| formula | system | method | remark | weakening of adsorption relative to the clean surface (positive if weaker) [eV] |
|---|---|---|---|---|
| N adsorbed on the Rh(111) surface with 1.9 preadsorbed EtCp ligands per nm² | 1.57 nm² cell | RPBE//rev-vdW-DF2 | the same calculation in rev-vdW-DF2 missed its lab check on clean surfaces; the clean surface's cell may differ in width | 0.10 |
| CH$_3$CH$_2$OH* on CH$_2$CHCHCH$_2$-precovered Ru(0001), 2.0 CH$_2$CHCHCH$_2$ nm⁻² | 1.02 nm² cell | RPBE//rev-vdW-DF2 | the same calculation in rev-vdW-DF2 missed its lab check on clean surfaces; it binds differently on the clean surface | 0.25 |